Simulation summary

Within optB86b-vdW on r2SCAN geometries, substitutional Sc on the Si site in Pd2Si (space group P-62m, hexagonal) (most favorable crystallographically distinct site, rich conditions limited only by the pure elements or spontaneous vacancies, no other intermetallics or compounds included) (remark: not checked against measurements) is found to have a solution energy (Pd-rich, Sc from bulk Sc) of -2.30 eV and a solution energy (Si-rich, Sc from bulk Sc) of -0.28 eV.
N in an interstitial position in WSi2 (space group I4/mmm, tetragonal) (energetically preferred site, N with 2 Si and 2 W neighbors, NH3 as the N source, H2 released) was studied in PBEsol on rescaled r2SCAN geometries (remark: not checked against measurements), where its solution energy (without zero-point energy) equals 3.94 eV and its solution energy (with zero-point energy from r2SCAN) equals 3.55 eV.
Substitutional Cr on the Si site in Ti3SiC2 (space group P63/mmc, hexagonal) was studied in RPBE on r2SCAN geometries (remark: not checked against measurements), where its solution energy (against bulk Cr and bulk Si) equals 1.90 eV.
Within optB86b-vdW on r2SCAN geometries, substitutional Os on the N site in VN (space group P-6m2, hexagonal) (chemical-potential range limited by precipitation of the pure elements or by vacancies forming spontaneously, without other compounds as competing phases) (remark: not checked against measurements) is found to have a solution energy (V-rich, Os from bulk Os) of 8.24 eV and a solution energy (N-rich, Os from bulk Os) of 10.97 eV.
Within PBEsol on r2SCAN geometries, substitutional Li on the Rh site in RhSi (space group Pnma, orthorhombic) (chemical-potential range limited by precipitation of the pure elements or by vacancies forming spontaneously, without other compounds as competing phases) (remark: not checked against measurements) is found to have a solution energy (Rh-rich, Li from bulk Li) of 1.65 eV and a solution energy (Si-rich, Li from bulk Li) of -0.12 eV.
Substitutional Al on the Mo site in Mo3Si (space group Pm-3n, cubic) was studied in PBEsol on r2SCAN geometries (remark: not checked against measurements), where its solution energy (against bulk Al and bulk Mo) equals 0.98 eV.
Within HSE06 on r2SCAN geometries, an extra Mn atom in amorphous Si2N2O (charge +2, Fermi level at mid-gap, mean over cells' lowest sites) (remark: not checked against measurements; a learned potential made the glass; the guest binds to a flaw of the glass in some cells) is found to have a solution energy (against a free Mn atom) of -1.43 eV.
Substitutional Ga on the Nb site in NbN (space group P-6m2, hexagonal) was studied in RPBE on r2SCAN geometries (remark: not checked against measurements), where its solution energy (against bulk Ga and bulk Nb) equals 3.90 eV.
an extra Ag atom in amorphous sp²-bonded BN (charge +1, Fermi level at mid-gap, mean over cells' lowest sites) was studied in PBEsol on r2SCAN geometries (remark: not checked against measurements; the glass is a bond-switching model; the glass settled further in some cells), where its solution energy (against bulk Ag) equals 1.16 eV and its solution energy (against a free Ag atom) equals -1.93 eV.
Within RPBE on r2SCAN geometries, substitutional Pd on the Mo site in Mo3Al (space group Pm-3n, cubic) (remark: not checked against measurements) is found to have a solution energy (against bulk Pd and bulk Mo) of 0.84 eV.
Within r2SCAN meta-GGA, Ti interstitial in a-Si3N4 (charge state q = +1, electron chemical potential at midgap, average over the cells' most stable sites) (remark: not checked against measurements; a learned potential made the glass; the guest binds to a flaw of the glass in some cells) is found to have a solution energy (against bulk Ti) of -0.25 eV and a solution energy (against a free Ti atom) of -4.90 eV.
Within RPBE on r2SCAN geometries, W in an interstitial position in Ta4N3 (space group I4/mmm, tetragonal) (ordered-vacancy NaCl-type structure) (remark: not checked against measurements) is found to have a solution energy (against bulk W) of 8.73 eV.
Within r2SCAN meta-GGA, F bound to the N vacancy in MoN (space group Pnma, orthorhombic) (F coordinated by 6 Mo and 2 N, vacancy formation energy included, F from HF releasing H2, removed N referenced to elemental N) (remark: not checked against measurements; the defect's cell may have distorted, which slightly raises its energy) is found to have a solution energy (without zero-point energy) of 2.73 eV and a solution energy (with zero-point energy) of 2.67 eV.
Ta on Si's site in TiSi (space group Pnma) was studied in RPBE on r2SCAN geometries (remark: not checked against measurements), where its solution energy (against bulk Ta and bulk Si) equals 3.28 eV.
Within PBEsol on r2SCAN geometries, substitutional Zr on the Si site in TaSi2 (space group P6222, hexagonal) (remark: not checked against measurements) is found to have a solution energy (against bulk Zr and bulk Si) of 2.16 eV.
Within RPBE on r2SCAN geometries, Co in an interstitial position in TaN (space group P-62m, hexagonal) (remark: not checked against measurements; may not be converged with the cell's size) is found to have a solution energy (against bulk Co) of 5.39 eV.
Within RPBE on rescaled r2SCAN geometries, I bound to a monovacancy in W (space group Pm-3n, cubic) (most stable inequivalent W site, I coordinated by 14 W, vacancy formation included, I from HI releasing H2) (remark: not checked against measurements) is found to have a solution energy (without zero-point energy) of 5.23 eV and a solution energy (with zero-point energy from r2SCAN) of 5.25 eV.
Interstitial Fe in Ta4N5 (space group I4/m) was studied in r2SCAN meta-GGA (remark: not checked against measurements), where its solution energy (against bulk Fe) equals 1.89 eV.
I bound to the Hf vacancy in HfN (space group Fm-3m, cubic) (I coordination: 6 N + 12 Hf, incl. E_f of the Hf vacancy, μ_I from I2(g), μ_Hf from elemental Hf) was studied in r2SCAN+rVV10 on rescaled r2SCAN geometries (remark: not checked against measurements), where its solution energy (without zero-point energy) equals 8.48 eV and its solution energy (with zero-point energy from r2SCAN) equals 8.50 eV.
an interstitial Mn impurity in hydrogenated silicon nitride dielectric (amorphous SiN:H, [H] = 20 at.%) (charge state q = +3, electron chemical potential at midgap, average over the cells' most stable sites) was studied in r2SCAN+rVV10 on r2SCAN geometries (remark: not checked against measurements; the glass is a bond-switching model; the guest binds to a flaw of the glass in some cells), where its solution energy (against bulk Mn) equals 4.18 eV and its solution energy (against a free Mn atom) equals 0.72 eV.
Within r2SCAN meta-GGA, Os on C's site in NbC (space group Fm-3m) (rich limits set by the pure elements or spontaneous vacancies, ignoring other compounds) (remark: not checked against measurements) is found to have a solution energy (Nb-rich, Os from bulk Os) of 6.04 eV and a solution energy (C-rich, Os from bulk Os) of 6.10 eV.
Ag_i in Si-rich a-SiN:H with 13 at.% H (charge 0 e, most stable site in each amorphous cell, cell-averaged) was studied in HSE06 on r2SCAN geometries (remark: not checked against measurements; the glass is a bond-switching model; the guest binds to a flaw of the glass in some cells), where its solution energy (against a free Ag atom) equals -0.19 eV.
A substitutional Bi impurity in Ti (space group P63/mmc, hexagonal) was studied in optB86b-vdW on r2SCAN geometries (remark: not checked against measurements), where its solution energy (against bulk Bi) equals -0.13 eV.
Substitutional Ti on the Al site in Ru2Al3 (space group I4/mmm, tetragonal) (energetically preferred site among the inequivalent ones) was studied in optB86b-vdW on r2SCAN geometries (remark: not checked against measurements), where its solution energy (against bulk Ti and bulk Al) equals -0.46 eV.
Within RPBE on r2SCAN geometries, interstitial Ge in NbB2 (space group P6/mmm) (remark: not checked against measurements; it pushes an atom of B off its site) is found to have a solution energy (against bulk Ge) of 9.19 eV.
K on Ru's site in RuAl (space group Pm-3m) (rich limits set by the pure elements or spontaneous vacancies, ignoring other compounds) was studied in RPBE on r2SCAN geometries (remark: not checked against measurements; may not be converged with the cell's size), where its solution energy (Ru-rich, K from bulk K) equals 5.59 eV and its solution energy (Al-rich, K from bulk K) equals 4.32 eV.
Within r2SCAN meta-GGA, F bound to the Nb vacancy in Nb4N3 (space group I4/mmm, tetragonal) (minimum-energy V_Nb site, F neighbors: 5 Nb + 12 N, incl. E_f(V_Nb), μ_F from HF consumed and H2 formed, μ_Nb from elemental Nb) (remark: not checked against measurements) is found to have a solution energy (without zero-point energy) of 1.23 eV and a solution energy (with zero-point energy) of 1.16 eV.
Within RPBE on r2SCAN geometries, substitutional Li on the Mo site in Mo2N (space group I41/amd, tetragonal) (remark: not checked against measurements; the host's order may not be its lowest; the perfect host can distort, which makes this less sure; may not be converged with the cell's size) is found to have a solution energy (against bulk Li and bulk Mo) of -1.22 eV.
Substitutional Be on the N site in Nb2N (space group P-31m, trigonal) (most favorable crystallographically distinct site, rich conditions limited only by the pure elements or spontaneous vacancies, no other intermetallics or compounds included) was studied in RPBE on r2SCAN geometries (remark: not checked against measurements), where its solution energy (Nb-rich, Be from bulk Be) equals 0.89 eV and its solution energy (N-rich, Be from bulk Be) equals 3.33 eV.
Within RPBE on r2SCAN geometries, Zr on Al's site in NbAl3 (space group I4/mmm) (the lowest of the inequivalent sites) (remark: not checked against measurements) is found to have a solution energy (against bulk Zr and bulk Al) of 0.86 eV.
Within RPBE on rescaled r2SCAN geometries, O trapped at a vacancy of W in W2C (space group P-31m) (O next to 3 W and 1 C, including the vacancy's formation, O taken from O2 gas, removed W referred to the pure element) (remark: not checked against measurements) is found to have a solution energy (without zero-point energy) of 0.14 eV and a solution energy (with zero-point energy from r2SCAN) of 0.18 eV.
Substitutional Hf on the Al site in OsAl (space group Pm-3m, cubic) (chemical-potential range limited by precipitation of the pure elements or by vacancies forming spontaneously, without other compounds as competing phases) was studied in RPBE on r2SCAN geometries (remark: not checked against measurements), where its solution energy (Os-rich, Hf from bulk Hf) equals -1.10 eV and its solution energy (Al-rich, Hf from bulk Hf) equals -0.37 eV.